{"formula": "Ba2AgN", "sg": "Cmcm", "xc": "r2SCAN+rVV10", "N(EF) [per eV per atom]": 0.063}
{"formula": "ordered PdGa₀.₇₅Al₀.₂₅", "sg": "R3, no. 146", "xc": "r2SCAN", "stiffness matrix element C11 [GPa]": 235, "stiffness matrix element C12 [GPa]": 113, "stiffness matrix element C13 [GPa]": 117, "stiffness matrix element C33 [GPa]": 225, "stiffness matrix element C44 [GPa]": 62.6, "stiffness matrix element C14 [GPa]": 3.0}
{"formula": "Fr5AuO2Te", "sg": "P4/mmm", "xc": "r2SCAN+rVV10", "energy separation ΔE to the next valence band [eV]": 0.00}
{"formula": "Mn₄TiV₅", "sg": "P4/mmm, no. 123", "xc": "r2SCAN", "bare conduction-electron plasma energy Ep [eV]": 3.88, "minimum Drude plasma frequency over polarization directions [eV]": 2.70, "position of the lowest plasmon resonance [eV]": 15.70, "fraction of incident sunlight absorbed by an opaque specimen [%]": 45, "visible light transmission (VLT) through a 10 nm film [%]": 24, "energy width ΔE of the hyperbolic window [eV]": 0.00}
{"formula": "AgHoTe₂", "sg": "P4̄2₁m, no. 113", "xc": "r2SCAN+rVV10", "average QTAIM atomic volume of Ag [Å³]": 22.9, "average QTAIM atomic volume of Ho [Å³]": 17.0, "average QTAIM atomic volume of Te [Å³]": 37.6}
{"formula": "BaTa2O3(PO4)2", "sg": "R-3m", "xc": "r2SCAN", "average QTAIM atomic volume of Ba [Å³]": 25.1, "average QTAIM atomic volume of Ta [Å³]": 9.0, "average QTAIM atomic volume of P [Å³]": 2.8, "average QTAIM atomic volume of O [Å³]": 16.3}
{"formula": "SiV₂", "sg": "Pnma, no. 62", "xc": "r2SCAN", "remark": "metallic, and in good metals electrons carry most of the heat", "Pugh ratio (K/G)": 1.95, "speed of longitudinal sound waves [km s⁻¹]": 7.81, "speed of sound (transverse waves) [km s⁻¹]": 4.31, "average elastic wave velocity vm [km s⁻¹]": 4.81, "Debye characteristic temperature [K]": 610, "κL,min [W/m·K]": 1.7}
{"formula": "CaV2(P2O7)2", "sg": "P-1", "xc": "r2SCAN+U", "stiffness matrix element C11 [GPa]": 159, "stiffness matrix element C12 [GPa]": 53.9, "stiffness matrix element C13 [GPa]": 54.6, "stiffness matrix element C22 [GPa]": 192, "stiffness matrix element C23 [GPa]": 58.5, "stiffness matrix element C33 [GPa]": 123}
{"formula": "Co₂GaIr₂Mn₂Si", "sg": "P4̄m2, no. 115", "xc": "r2SCAN", "shortest Ir–Si bond length [Å]": 2.50, "shortest Mn–Ir bond length [Å]": 2.50, "shortest Mn–Co bond length [Å]": 2.52, "shortest Co–Ga bond length [Å]": 2.56}
{"formula": "IrPdGe2", "sg": "Pmc21", "xc": "r2SCAN", "color coordinate L*": 77, "CIELAB a* (+ red, − green)": -2, "colour coordinate b*": 1, "chroma in the CIE L*a*b* colour space": 2}
{"formula": "Au₅GaSb", "sg": "P4/mmm, no. 123", "xc": "r2SCAN", "remark": "metallic, and in good metals electrons carry most of the heat", "Pugh ratio (K/G)": 5.72, "speed of longitudinal sound waves [km s⁻¹]": 3.07, "speed of sound (transverse waves) [km s⁻¹]": 1.16, "average elastic wave velocity vm [km s⁻¹]": 1.31, "Debye characteristic temperature [K]": 145, "κL,min [W/m·K]": 0.41}
{"formula": "CoGa₂GeO₆", "sg": "C2/c, no. 15", "xc": "r2SCAN+U shifted to the HSE06 gap", "n∞": 1.91, "high-frequency relative permittivity": 3.66, "RI at 589 nm": 1.95, "long-wavelength birefringence": 0.038, "birefringence (λ = 589 nm)": 0.037, "energy at which direct absorption first reaches 1 per micrometre [eV]": 3.83}
{"formula": "Ba₂Bi₃In₂", "sg": "C2/m, no. 12", "xc": "r2SCAN+rVV10", "average QTAIM atomic volume of Ba [Å³]": 30.7, "average QTAIM atomic volume of In [Å³]": 30.3, "average QTAIM atomic volume of Bi [Å³]": 46.5}
{"formula": "CsRb(N3)2", "sg": "I422", "xc": "HSE06", "theoretical minimum direct band gap [eV]": 5.51, "theoretical band gap including spin-orbit coupling [eV]": 5.51}
{"formula": "B₄Ir₃Zr", "sg": "P6₃/m, no. 176", "xc": "r2SCAN", "wavelength of the dip in reflectivity [nm]": 460, "reflectivity at the dip wavelength [%]": 45}
{"formula": "Bi2NiSnO6", "sg": "P21/c", "xc": "r2SCAN+U", "size of the spin moment per nickel atom with spin-orbit interaction included [Bohr magnetons]": 1.71}